DFT results

We ran LDA on Al2Cu4Rh4Nb3Ti3 (Fmm2, #42) (remark: doubtful: it includes the strain energy of another functional's geometry) and found that its formation energy per atom is -0.30 eV per atom.
When a neutral S vacancy (next to 2 Ag and 2 Ti) in Ag3Ti3S8 (R-3m, #166) (28-site supercell) is calculated with GGA-PBEsol, the DOS within ~0.4 eV of EF is 0.426 states/eV per atom.
We ran rev-vdW-DF2 on Pd4PtNb(100) surface (Cmmm, #65) (3.9 Å thin film) and found that its work function Φ is 5.14 eV.
When the (100) surface of α-VIr (Cmmm) (5.8 Å film) is calculated with r²SCAN, the work function Φ is 4.59 eV.
When the (010) surface of ZrTaW2C4 (P21/m) (6.2 Å film) is calculated with r²SCAN, the work function Φ is 3.84 eV.
We ran r²SCAN on Co substituting for Pt (4-fold site) in Sr2MnPt3Si4 (C222) (1 in 9) (remark: doubtful) and found that its cell parameter a is 6.012 Å, its unit-cell parameter b is 6.010 Å, its unit-cell edge length c is 10.14 Å, its mean dopant–neighbour distance over the 4 closest atoms is 2.429 Å and its atomic volume change ΔΩ/Ω0 is -0.629 %.
When a slab cut parallel to the (10-11) plane of Sn4Ir3 (around 7 angstroms thick, outermost tin swapped out for germanium) is calculated with HSE, the work function Φ is 4.70 eV.
When ScCu2O4 (C2/c) is calculated with GGA-PBEsol (remark: doubtful: it relaxed to a cell whose proportions differ from the given one's by over 8%), the DOS within ~0.4 eV of EF is 0.413 states/eV per atom, the spin polarization near EF is 27.72 % and the maximum atom-resolved spin moment is 0.227 μ_B.
We ran HSE06+D3(BJ) on a free-standing 2D crystal of NiFeTe (P-3m1, #164) (number of layers: 1) and found that its total magnetic moment per atom is 1.23 μ_B/atom.
When a neutral O vacancy (3-fold site) in VAlSrO5 (C2/c, #15) (32-site supercell) is calculated with r2SCAN+D3(BJ), the net spin magnetisation per cell is 2 μ_B and the maximum atom-resolved spin moment is 0.766 μ_B.
When ordered ZrPtGa0.5Al0.5 (P-6m2, #187) is calculated with GGA-PBEsol, the DOS within ~0.4 eV of EF is 0.604 states/eV per atom.
When a substitutional Sn impurity at the Sb site in ordered AlP0.5Sb0.5 (I-42d, #122) (site fraction 1/16) is calculated with GGA-PBEsol, the substitutional energy is 1.43 eV.